{"formula": "ilmenite ZnSnO3", "case": "neutral zinc-site vacancy (V_Zn), 40-atom host supercell, chemical potentials taken from the elemental phases", "xc": "DFT (LDA)", "remark": "doubtful: it includes the strain energy of another functional's geometry", "defect formation enthalpy ΔHf [eV]": 6.88}
{"formula": "(100) Ca1 O6 Sr1 Ti2 surface", "sg": "I-42m", "case": "t_film = 8.1 Å", "xc": "DFT-PBE", "remark": "doubtful: it includes the strain energy of another functional's geometry", "surface energy per unit area [J m⁻²]": 0.92}
{"formula": "Fe3CoNi8", "sg": "Cmmm", "case": "neutral Co-on-Fe antisite (next to 2 Co and 10 Ni), 24-atom cell", "xc": "DFT-r2SCAN", "average DOS within approximately ±0.4 eV of the Fermi level [states/eV per atom]": 0.617, "degree of spin polarisation around EF [%]": -55.23, "total spin moment ms of the cell [Bohr magnetons]": 32.75, "largest on-site spin moment [Bohr magnetons]": 3.182}
{"formula": "Sn4Si3Ge5", "sg": "Cm", "xc": "DFT-PBEsol", "computed band gap [eV]": 0.00}